{"compound": "triclinic Li3MoO4", "space_group": "No. 2", "method": "DFT-HSE06", "computed minimum direct band gap [eV]": 2.09, "computed band-gap energy (incl. SOC) [eV]": 1.97}
{"compound": "orthorhombic RbSrBr3", "space_group": "No. 74", "method": "AFQMC on cohesion (with the RPA's size correction)", "cohesive energy from auxiliary-field quantum Monte Carlo [eV atom⁻¹]": 3.624, "fraction of the cohesive energy due to electron correlation [%]": 23}
{"compound": "scheelite ScVO4", "method": "DFT-r2SCAN", "ΔE_f [eV atom⁻¹]": -3.11}
{"compound": "tetragonal Li2VF6", "space_group": "No. 136", "method": "r²SCAN+U", "mass density [g/cm³]": 3.19, "E_hull (compound itself excluded from the hull) [meV/atom]": -37}
{"compound": "ThGeSe", "space_group": "I4/mmm", "method": "DFT-r2SCAN", "ΔE_f [eV atom⁻¹]": -1.45}
{"compound": "monoclinic Ca4AsCl5", "space_group": "No. 12", "method": "DFT-HSE06", "computed minimum direct band gap [eV]": 2.63}
{"compound": "orthorhombic Sr5(BO3)3I", "space_group": "No. 20", "method": "PBE0", "cell volume per atom [A^3/atom]": 15.5}
{"compound": "orthorhombic SiI2Br", "space_group": "No. 62", "system": "(0 0 1) facet", "method": "r²SCAN+rVV10", "E_surf [J m⁻²]": 0.12}